Computed values

Na6Li2Fe5O10 (Cm)
functional: PBE+U
largest local magnetic moment (spin contribution): 3.710 μ_B